First-principles data

LiCaPdF6 (space group P4_2nm) by r2SCAN meta-GGA -> nearest neighbours (Pd–F) 1.93 Å, nearest neighbours (Li–F) 1.99 Å, nearest neighbours (Ca–F) 2.18 Å
CoGe(BO3)2 (space group R-3) by r2SCAN+U shifted to the HSE06 gap -> refractive index at 589 nm (across c) 1.87, refractive index at 589 nm (along c) 1.79
WCoP8 (space group P-31c) by r2SCAN meta-GGA -> energy of formation -0.30 eV per atom
Li2SrCrN3 (space group Pbca) by r2SCAN meta-GGA -> electrons per atom (filled shells, Cr 3d) 4.4, band centre from the valence band top (filled shells, Cr 3d) -3.72 eV, electrons per atom (filled shells, N 2p) 4.3, band centre from the valence band top (filled shells, N 2p) -3.24 eV
CsInI4 (space group P2_1/c) by r2SCAN+rVV10 -> elastic constant (C11) 17.8 GPa, elastic constant (C12) 5.9 GPa, elastic constant (C13) 5.5 GPa, elastic constant (C22) 20.5 GPa, elastic constant (C23) 6.1 GPa, elastic constant (C33) 19.9 GPa
Y2ScPdGa3Ge2 (space group Amm2) by r2SCAN meta-GGA -> colour CIELAB (L*) 77, colour CIELAB (a*) 3, colour CIELAB (b*) -4, colour CIELAB (C*) 5
calcium metatantalate (space group P4_2/mnm) by r2SCAN meta-GGA -> shear modulus 82.0 GPa, Young's modulus 215 GPa, Poisson ratio 0.31, density 7.31 g/cm³, hydrostatic bulk modulus 188 GPa, universal anisotropy index 2.0
Sc8Si3Te4S (space group R-3m) by r2SCAN meta-GGA -> plasma frequency 3.10 eV, rms Fermi velocity 4.93 ×10⁵ m/s, resistivity times mean free path 26.4 ×10⁻¹⁶ Ω m², lowest plasma frequency 2.46 eV, highest plasma frequency 3.37 eV, resistivity times mean free path along best axis 22.8 ×10⁻¹⁶ Ω m²
NaFeUN3 (space group P21/m) by r2SCAN meta-GGA -> nearest neighbours (Fe–N) 1.87 Å, nearest neighbours (U–N) 2.24 Å, nearest neighbours (Na–N) 2.60 Å
Ag2Ga3Al (space group C2/m) by r2SCAN meta-GGA -> width of hyperbolic range 0.00 eV, mean interband ε2 from 800 to 2500 nm 80
Ba2Ag3ZnGa4 (space group P-4m2) by r2SCAN meta-GGA -> states at the Fermi level 0.58 per eV per atom
Ra2FeNpO6 (space group I4/mmm) by r2SCAN+U -> energy of formation -2.95 eV per atom
YMg4Pt2 (space group P4_2/mnm) by r2SCAN meta-GGA -> states at Fermi level with spin-orbit coupling 0.48 per eV per atom, cohesive energy with spin-orbit coupling 3.73 eV/atom
V2FePd5 (space group Pbam) by r2SCAN meta-GGA -> mean Bader basin volume (V) 10.3 Å³, mean Bader basin volume (Fe) 11.7 Å³, mean Bader basin volume (Pd) 16.5 Å³
PbHgMnCl6 (space group P-31c) by r2SCAN+U+rVV10 shifted to the HSE06 gap -> refractive index at long wavelengths 1.99, electronic permittivity 3.95, refractive index at 589 nm 2.05, birefringence at long wavelengths 0.021, birefringence at 589 nm 0.023, Abbe number 20
Ca3CuIn3Sn2 (space group P-62m) by r2SCAN meta-GGA -> states at Fermi level with spin-orbit coupling 0.23 per eV per atom